Simulation summary

Within DFT (LDA), Mg2CdTeSe2 (Cc) is found to have a ΔH_mix relative to Mg2CdTe3 (Cc) and Mg2CdSe3 (Cc) of 11.91 meV atom⁻¹.